Computed values

Crystal  Case  Method  Remark  Result
amorphous In-Ga oxide (In:Ga = 2:1)  Ga atom (bonded to 4 O; 3.67 Å from the defect) at interstitial H (charge -1; as H on metal; nearest metals In at 1.7 Å, In at 2.7 Å, In at 2.9 Å, In at 3.3 Å and In at 3.4 Å)  LAK on r2SCAN geometries  such values missed their lab check; a learned potential made the glass; usually not the lowest form at this charge; includes a lasting rearrangement of the glass  quadrupole coupling C_Q of ⁷¹Ga 15.6 MHz
Co substituting for Si at the (011) twin boundary in MnP-type NiSi  3.01 solute atoms per nm²  r2SCAN  the solute's site lies off the boundary plane  shortest Co-Ni distance 2.40 Å; shortest Co-Si distance 2.44 Å; Bader charge of the Co solute 0.23 e; expansion normal to the boundary, relative to the clean one -0.06 Å; magnetic moment of the Co solute 1.88 μB